DFT results

The (Ge_Ga + Mg_Ga) complex in beta-gallium oxide (#12) (charge +1, spin 1/2, on the Ga site with 4 O at a mean 1.84 Å and the Ga site with 6 O at a mean 2.00 Å, about C1 symmetry, nucleus: Ga with 4 O at 1.82 to 1.91 Å, 3.27 Å from the atom with the most spin) was studied in r2SCAN on HSE06 geometries, where its net spin on the atom (in its Voronoi cell) equals -0.004 electrons.

The (F_O + La_Hf) complex in o-hafnium oxide (#29) (charge +1, spin 1/2, on the O site with 3 Hf at a mean 2.10 Å, about C1 symmetry, nucleus: Hf with 7 O at 2.03 to 2.26 Å, 4.01 Å from the atom with the most spin) was studied in DD-PBE0 on HSE06 geometries (remark: a lower, rearranged state exists; the electron may be partly the host's own), where its net spin on the atom (in its Voronoi cell) equals 0.008 electrons.

The Fe_Si defect in beta-silicon carbide (3C polytype, charge -1, spin 5/2, about Td symmetry, nucleus: Fe with 4 C at 2.00 to 2.01 Å, part of the defect and with the most spin) was studied in DD-PBE0 on HSE06 geometries, where its net spin on the atom (in its Voronoi cell) equals 3.807 electrons.

Within PBEsol on HSE06 geometries, the (N_O + Y_La) complex in hexagonal lanthanum oxide (#164) (charge 0, spin 1/2, on the O site with 6 La at a mean 2.73 Å, about Cs symmetry, nucleus: Y with 6 O at 2.24 to 2.73 Å and 1 N at 2.69 Å, part of the defect, 2.69 Å from the atom with the most spin) is found to have a net spin on the atom (in its Voronoi cell) of -0.003 electrons.

Within r2SCAN on HSE06 geometries, N on O's site in ZrSiO4 (I41/amd) (charge +3, spin 1, about C1 symmetry, nucleus: Si with 4 O at 1.58 to 1.77 Å, 2.41 Å from the atom with the most spin) (remark: this charge is never the stable one; a lower, rearranged state exists) is found to have a net spin on the atom (in its Voronoi cell) of 0.019 electrons.

Within DD-PBE0 on HSE06 geometries, Sn on Ge's site next to a vacancy of Si in zinc-blende SiGe (F-43m) (an ordered alloy, charge 0, spin 1, about C3v symmetry, nucleus: Si with 3 Ge at 2.39 to 2.44 Å and 1 Sn at 2.70 Å, 4.31 Å from the atom with the most spin, mean of 3 alike) (remark: the ground state is unsure; probably depends on the cell's size) is found to have a net spin on the atom (in its Voronoi cell) of 0.062 electrons.

Pd on Si's site in β-Si3N4 (P63/m) (charge +1, spin 1/2, about Cs symmetry, nucleus: Pd with 4 N at 1.83 to 1.98 Å, part of the defect and with the most spin) was studied in DD-PBE0 on HSE06 geometries, where its net spin on the atom (in its Voronoi cell) equals 0.338 electrons.

Within PBEsol on HSE06 geometries, the Mn_Hf defect in zircon-type hafnium silicate (charge -2, spin 5/2, about D2d symmetry, nucleus: Si with 4 O at 1.60 to 1.64 Å, 3.0 Å from the atom with the most spin, mean of 2 alike) is found to have a net spin on the atom (in its Voronoi cell) of 0.001 electrons.

The (C_O + Nb_Zr) complex in monoclinic zirconia (#14) (charge 0, spin 1/2, on the O site with 4 Zr at a mean 2.21 Å, about C1 symmetry, nucleus: C with 1 Nb at 2.01 Å and 3 Zr at 2.27 to 2.38 Å, part of the defect and with the most spin) was studied in r2SCAN on HSE06 geometries (remark: this charge is never the stable one), where its net spin on the atom (in its Voronoi cell) equals 0.681 electrons.

Within HSE06, the (Mn_Ga + O_N) complex in wurtzite gallium nitride (#186) (charge +1, spin 2, about Cs symmetry, nucleus: Mn with 3 N at 1.93 to 1.94 Å and 1 O at 2.15 Å, part of the defect and with the most spin) is found to have a net spin on the atom (in its Voronoi cell) of 3.877 electrons, a net s spin on the atom (in its PAW sphere) of 0.034 electrons, a net p spin on the atom (in its PAW sphere) of 0.042 electrons and a net d spin on the atom (in its PAW sphere) of 3.708 electrons.

The (Zr_Y + O_i) complex in cubic yttrium oxide (#206) (charge 0, spin 1/2, on the Y site with 6 O at a mean 2.28 Å, about C1 symmetry, nucleus: Y with 6 O at 2.25 to 2.30 Å, 4.15 Å from the atom with the most spin) was studied in HSE06 (remark: this charge is never the stable one), where its net spin on the atom (in its Voronoi cell) equals 0.004 electrons, its net p spin on the atom (in its PAW sphere) equals 0.006 electrons, its net d spin on the atom (in its PAW sphere) equals 0.003 electrons and its net f spin on the atom (in its PAW sphere) equals 0.002 electrons.

The (Bi_Si + N_i) complex in diamond cubic silicon (charge +1, spin 1/2, about Cs symmetry, nucleus: Si with 1 N at 1.73 Å and 3 Si at 2.30 to 2.56 Å, with the most spin) was studied in PBEsol on HSE06 geometries (remark: sensitive to the k-mesh), where its net spin on the atom (in its Voronoi cell) equals 0.198 electrons.

The Ru_Ge defect in alpha-germanium (at the measured lattice, charge -1, spin 1/2, about C3v symmetry, nucleus: Ge with 4 Ge at 2.44 to 2.45 Å, 8.08 Å from the atom with the most spin, mean of 3 alike) was studied in HSE06 (remark: sensitive to the k-mesh), where its net spin on the atom (in its Voronoi cell) equals 0.008 electrons, its net s spin on the atom (in its PAW sphere) equals 0.003 electrons and its net p spin on the atom (in its PAW sphere) equals 0.002 electrons.

Within r2SCAN on HSE06 geometries, the (Ga_In + N_O) complex in bixbyite indium oxide (charge 0, spin 1/2, on the In site with 6 O at a mean 2.19 Å, about C1 symmetry, nucleus: In with 6 O at 2.13 to 2.23 Å, 4.19 Å from the atom with the most spin) is found to have a net spin on the atom (in its Voronoi cell) of 0.000 electrons.

The (Ga_Sn + In_Sn) complex in tetragonal rutile tin dioxide (charge -1, spin 1/2, about Cs symmetry, nucleus: Sn with 6 O at 2.01 to 2.16 Å, 2.16 Å from the atom with the most spin) was studied in DD-PBE0 on HSE06 geometries, where its net spin on the atom (in its Voronoi cell) equals -0.006 electrons.

The (Sr_Hf + Ti_Hf) complex in ordered Hf0.5Zr0.5O2 (#7) (polar orthorhombic phase, Hf and Zr in alternate (001) planes, charge -1, spin 1/2, about C1 symmetry, nucleus: Sr with 8 O at 2.33 to 3.02 Å, part of the defect, 2.33 Å from the atom with the most spin) was studied in PBEsol on HSE06 geometries (remark: this charge is never the stable one), where its net spin on the atom (in its Voronoi cell) equals 0.021 electrons.

Within HSE06, S on As's site next to interstitial H in zinc-blende GaAs (F-43m) (charge +1, spin 1/2, about C3v symmetry, nucleus: Ga with 4 As at 2.44 to 2.45 Å, 5.86 Å from the atom with the most spin, mean of 3 alike) (remark: this charge is never the stable one) is found to have a net spin on the atom (in its Voronoi cell) of 0.005 electrons, a net s spin on the atom (in its PAW sphere) of 0.002 electrons and a net p spin on the atom (in its PAW sphere) of 0.003 electrons.

The (Mg_C + S_C) complex in diamond (carbon) (charge +1, spin 1/2, about C3v symmetry, nucleus: C with 4 C at 1.51 to 1.55 Å, 2.31 Å from the atom with the most spin, mean of 6 alike) was studied in r2SCAN on HSE06 geometries, where its net spin on the atom (in its Voronoi cell) equals 0.011 electrons.